Computed values

Zn3S2Se (P3m1), In substituting for Zn (site 6 of 6), 1 in 18 by r2SCAN meta-GGA => substitution energy 1.96 eV
GaIn$_4$Sb$_5$ (Cm, no. 8), Zn substituting for In (site 3 of 4), substituted fraction x = 1/12 by DFT (PBEsol) => substitution energy 0.37 eV
Al2PAs (R3m), Zn substituting for Al (next to 3 As and 1 P), 1 in 16 by DFT (PBE) => substitution energy 1.22 eV
CoMoSi (F$\bar{4}$3m, no. 216), Pb substituting for Mo, substituted fraction x = 1/8 by DFT (PBEsol) => substitution energy 0.62 eV
SnPtS2Se2 (P3m1), Sb substituting for Sn, 1 in 4 by MACE-MPA-0+D3(BJ) (machine-learned potential) => substitution energy 0.81 eV
Al$_2$InAs$_3$ (C222, no. 21), Ge substituting for As (next to 3 Al and 1 In), substituted fraction x = 1/12 by DFT-LDA => substitution energy 1.59 eV
Al$_4$TeSe$_2$S (P3m1, no. 156), Br substituting for Se (site 2 of 2), substituted fraction x = 1/8 by PBEsol+D3 (remark: doubtful: it includes the strain energy of another functional's geometry) => substitution energy 0.49 eV
SiO$_2$ (R32, no. 155), Sb substituting for Si, substituted fraction x = 1/9 by SevenNet-l3i5 (machine-learned potential) => substitution energy 5.84 eV
SnGeSi$_4$ (Cm, no. 8), In substituting for Si (site 3 of 8), substituted fraction x = 1/24 by DFT (PBEsol) => substitution energy 0.91 eV
Ba2AgO6I (Fm-3m), Te substituting for I, 1 in 4 by DFT (PBE) (remark: doubtful: it includes the strain energy of another functional's geometry) => substitution energy -2.62 eV
GeSi$_3$ (P$\bar{4}$m2, no. 115), Ga substituting for Ge, substituted fraction x = 1/8 by DFT (PBEsol) (remark: doubtful) => substitution energy 0.52 eV
AlGaAg$_2$Se$_4$ (I$\bar{4}$, no. 82), Ge substituting for Ga, substituted fraction x = 1/4 by DFT (PBEsol) => substitution energy 1.49 eV
GaPt (P2$_1$3, no. 198), Hg substituting for Ga, substituted fraction x = 1/16 by r2SCAN meta-GGA (remark: doubtful: it includes the strain energy of another functional's geometry) => substitution energy 1.92 eV
SnPbSeTe (R3m, no. 160), Bi substituting for Te, substituted fraction x = 1/7 by DFT (PBE) (remark: doubtful: it includes the strain energy of another functional's geometry) => substitution energy 1.19 eV
Sc$_3$Y$_2$N$_5$ (C2/m, no. 12), Ti substituting for Sc (site 1 of 2), substituted fraction x = 1/9 by PET-MAD-S 1.6 (machine-learned potential) => substitution energy 0.55 eV
WMoS3Te (P3m1), P substituting for S (site 5 of 6), 1 in 18 by PBE+D3(BJ) => substitution energy 1.56 eV